Simulation summary

Within HSE06 on r²SCAN+rVV10 geometries, tetragonal (P42/nmc) HfO2 with Y on 12.5% of the cation sites and compensating vacancies on 3.12% of the O sites (stress-free, one quasi-random Hf28Y4O62 cell) (remark: not checked against measurements; the tetragonal cell is distorted, and is tetragonal only on average) is found to have a highest occupied electronic level measured from that of the polar Pca2_1 structure, with energies lined up at the anions of 0.00 eV and a conduction band minimum relative to that of the polar Pca21 phase (aligned at the anions) of 0.61 eV.
Within HSE06 on r²SCAN+rVV10 geometries, tetragonal (P42/nmc) HfO2 with Al on 6.25% of the cation sites, Ti on 3.12% of the cation sites and compensating vacancies on 1.56% of the O sites (stress-free, one quasi-random Hf29Al2TiO63 cell) (remark: not checked against measurements; the tetragonal cell is distorted, and is tetragonal only on average) is found to have a highest occupied electronic level measured from that of the polar Pca2_1 structure, with energies lined up at the anions of 0.01 eV and a conduction band minimum relative to that of the polar Pca21 phase (aligned at the anions) of -0.17 eV.
Within HSE06 on r²SCAN+rVV10 geometries, tetragonal (P42/nmc) Hf0.5Zr0.5O2 with Ti on 9.38% of the cation sites (stress-free, one quasi-random Zr15Hf14Ti3O64 cell) (remark: not checked against measurements) is found to have a highest occupied electronic level measured from that of the polar Pca2_1 structure, with energies lined up at the anions of -0.14 eV and a conduction band minimum relative to that of the polar Pca21 phase (aligned at the anions) of 0.22 eV.
Within HSE06 on r²SCAN+rVV10 geometries, Sc/Ta co-doped orthorhombic Pbcn HfO2 with 3.12% Sc and 3.12% Ta on the cation sites (stress-free, Hf30ScTaO64 SQS supercell, one configuration) (remark: not checked against measurements) is found to have a highest occupied electronic level measured from that of the polar Pca2_1 structure, with energies lined up at the anions of -0.38 eV and a conduction band minimum relative to that of the polar Pca21 phase (aligned at the anions) of 0.22 eV.
antipolar orthorhombic (Pbca) ZrO2 with Yb on 18.8% of the cation sites and compensating vacancies on 4.69% of the O sites (stress-free, one quasi-random Zr26Yb6O61 cell) was studied in HSE06 on r²SCAN+rVV10 geometries (remark: not checked against measurements; the polar phase is strongly distorted; a more distorted form of the stress-free antipolar phase is lower; 4f levels left out), where its highest occupied electronic level measured from that of the polar Pca2_1 structure, with energies lined up at the anions equals -0.07 eV and its conduction band minimum relative to that of the polar Pca21 phase (aligned at the anions) equals 0.03 eV.
t-phase HfO2 (P42/nmc) with 6.25% Pb (cation-site basis) and 3.12% compensating O vacancies (O-site basis) (stress-free, Hf30Pb2O62 SQS supercell, one configuration) was studied in HSE06 on r²SCAN+rVV10 geometries (remark: not checked against measurements; the tetragonal cell is distorted, and is tetragonal only on average), where its highest occupied electronic level measured from that of the polar Pca2_1 structure, with energies lined up at the anions equals 0.32 eV and its conduction band minimum relative to that of the polar Pca21 phase (aligned at the anions) equals 1 eV.
antipolar orthorhombic Pbca HfO2 with cation fractions of 6.25% aluminum and 6.25% niobium (stress-free, Hf28Al2Nb2O64 SQS supercell, one configuration) was studied in HSE06 on r²SCAN+rVV10 geometries (remark: not checked against measurements), where its highest occupied electronic level measured from that of the polar Pca2_1 structure, with energies lined up at the anions equals -0.06 eV and its conduction band minimum relative to that of the polar Pca21 phase (aligned at the anions) equals -0.15 eV.
Within HSE06 on r²SCAN+rVV10 geometries, P42/nmc tetragonal ZrO2 containing 6.25% yttrium and 6.25% niobium on the metal sites (stress-free, Zr28Y2Nb2O64 SQS supercell, one configuration) (remark: not checked against measurements) is found to have a highest occupied electronic level measured from that of the polar Pca2_1 structure, with energies lined up at the anions of -0.17 eV and a conduction band minimum relative to that of the polar Pca21 phase (aligned at the anions) of 0.00 eV.
tetragonal (P42/nmc) HfO2 with Y on 3.12% of the cation sites and F on 1.56% of the anion sites (stress-free, one quasi-random Hf31YO63F cell) was studied in HSE06 on r²SCAN+rVV10 geometries (remark: not checked against measurements), where its highest occupied electronic level measured from that of the polar Pca2_1 structure, with energies lined up at the anions equals -0.13 eV and its conduction band minimum relative to that of the polar Pca21 phase (aligned at the anions) equals 0.09 eV.
Within HSE06 on r²SCAN+rVV10 geometries, P21/c-phase ZrO2 doped with tin (6.25% of cations) and containing uncompensated oxygen vacancies (3.12% of oxygen sites) (stress-free, Zr30Sn2O62 SQS supercell, one configuration) (remark: not checked against measurements) is found to have a highest occupied electronic level measured from that of the polar Pca2_1 structure, with energies lined up at the anions of 0.11 eV and a conduction band minimum relative to that of the polar Pca21 phase (aligned at the anions) of 0.16 eV.
antipolar orthorhombic (Pbca) Hf0.5Zr0.5O2 doped with 12.5 cat.% Ga, charge-compensated by oxygen vacancies on 3.12% of the O sites (stress-free, Hf14Zr14Ga4O62 SQS supercell, one configuration) was studied in HSE06 on r²SCAN+rVV10 geometries (remark: not checked against measurements), where its highest occupied electronic level measured from that of the polar Pca2_1 structure, with energies lined up at the anions equals 0.01 eV and its conduction band minimum relative to that of the polar Pca21 phase (aligned at the anions) equals 0.03 eV.
Within HSE06 on r²SCAN+rVV10 geometries, aluminum- and fluorine-doped tetragonal HfO2 (space group P42/nmc) with Al on 12.5% of the cation sites and F on 6.25% of the anion sites (stress-free, Hf28Al4O60F4 SQS supercell, one configuration) (remark: not checked against measurements; a more distorted form of the stress-free polar phase is lower; the tetragonal cell is distorted, and is tetragonal only on average) is found to have a highest occupied electronic level measured from that of the polar Pca2_1 structure, with energies lined up at the anions of -0.06 eV and a conduction band minimum relative to that of the polar Pca21 phase (aligned at the anions) of -0.08 eV.
Within HSE06 on r²SCAN+rVV10 geometries, Lu/Ta co-substituted HfO2 (monoclinic, P21/c) with cation fractions of 12.5% and 12.5%, respectively (stress-free, Hf24Lu4Ta4O64 SQS supercell, one configuration) (remark: not checked against measurements) is found to have a highest occupied electronic level measured from that of the polar Pca2_1 structure, with energies lined up at the anions of 0.02 eV and a conduction band minimum relative to that of the polar Pca21 phase (aligned at the anions) of -0.20 eV.
Within HSE06 on r²SCAN+rVV10 geometries, Co-doped monoclinic Hf0.5Zr0.5O2 (P21/c) with Co on 3.12% of cation sites and charge-compensating vacancies on 1.56% of O sites (stress-free, Zr16Hf15CoO63 SQS supercell, one configuration) (remark: not checked against measurements) is found to have a highest occupied electronic level measured from that of the polar Pca2_1 structure, with energies lined up at the anions of 0.03 eV and a conduction band minimum relative to that of the polar Pca21 phase (aligned at the anions) of 0.17 eV.
P42/nmc-phase ZrO2 with 6.25% Gd and 6.25% Sc cation substitution, compensated by vacancies on 3.12% of the O sites (stress-free, Zr28Gd2Sc2O62 SQS supercell, one configuration) was studied in HSE06 on r²SCAN+rVV10 geometries (remark: not checked against measurements; a more distorted form of the stress-free polar phase is lower; 4f levels left out), where its highest occupied electronic level measured from that of the polar Pca2_1 structure, with energies lined up at the anions equals -0.16 eV and its conduction band minimum relative to that of the polar Pca21 phase (aligned at the anions) equals 0.36 eV.
Within HSE06 on r²SCAN+rVV10 geometries, tetragonal (P42/nmc) HfO2 with Sn on 3.12% of the cation sites and uncompensated vacancies on 1.56% of the O sites (stress-free, one quasi-random Hf31SnO63 cell) (remark: not checked against measurements) is found to have a highest occupied electronic level measured from that of the polar Pca2_1 structure, with energies lined up at the anions of 0.02 eV and a conduction band minimum relative to that of the polar Pca21 phase (aligned at the anions) of 0.58 eV.